DFT results

Within vdW-DF-cx, a (0 0 1)-oriented surface of NbMoSi [Pnma] (film thickness 4.0 Å) is found to have an average DOS within approximately ±0.2 eV of the Fermi level of 0.935 states/eV per atom.
Within BEEF-vdW, Hf<sub>2</sub>PtGe<sub>2</sub> [C2/m] is found to have an average DOS within approximately ±0.2 eV of the Fermi level of 0.420 states/eV per atom.
Within vdW-DF3-opt2, a (1 0 1)-oriented surface of Hf<sub>4</sub>NiSn [P4/mcc] (film thickness 8.4 Å) is found to have an average DOS within approximately ±0.2 eV of the Fermi level of 1.149 states/eV per atom.
Within hybrid DFT (HSE06), a (11-20)-oriented surface of LaZnAsN [P6<sub>3</sub>mc] (film thickness 10.0 Å) is found to have an average DOS within approximately ±0.2 eV of the Fermi level of 0.513 states/eV per atom.